DFT results

With ωB97M-V//ωB97X-D3(BJ), we obtain for the pre-reaction complex of the gas-phase protolysis TiBr₄ + H₂O₂ → Ti(OOH)Br₃ + HBr (singlet spin state) (remark: not checked against measurements) a relative enthalpy at 298 K (vs. separated reactants) of -32.5 kJ mol⁻¹.
With r²SCAN-D4//ωB97X-D3(BJ), we obtain for the reactant complex of the gas-phase abstraction Mo(PhEt)2 + OH → Mo(cyclo[C(CHCH3)CHCHCHCHCH])(PhEt) + H2O (doublet; PhEt: ethylbenzene) (remark: not checked against measurements) a relative enthalpy at 298 K (vs. separated reactants) of -110.0 kJ mol⁻¹.